Simulation summary

Formula	System	Functional	Remark	Result
polar orthorhombic (Pca21) HfO2 with Sr on 6.25% of the cation sites and compensating vacancies on 3.12% of the O sites	(001) film at +2% biaxial strain, one quasi-random Hf30Sr2O62 cell, lowest unconstrained path found for polarization reversal in 32 formula units	r2SCAN+rVV10	not checked against measurements; the path passes a structure below both polar states	switching barrier Eb 29.7 meV per formula unit
In-Ga-Zn oxide (amorphous, 5:1:6 metal atomic ratio)	O atom (bonded to 3 In and 1 Zn; 3.95 Å from the defect) at an O vacancy holding two H (charge +2; as one H on metal and a hydroxyl; the missing O was bonded to 4 Zn; nearest metals Zn at 1.9 Å, Zn at 1.9 Å, Zn at 2.0 Å, Zn at 2.0 Å and Ga at 3.6 Å)	DFT-r2SCAN	not checked against measurements; a learned potential made the glass; without the cell's charged background, about 0.2 eV higher per unit of positive charge; with the core hole its sign may differ	initial-state O 1s core-level binding energy shift relative to the O average in the defect-free film -0.32 eV; O 1s binding energy shift in the initial-state approximation, relative to the same atom without the defect 0.05 eV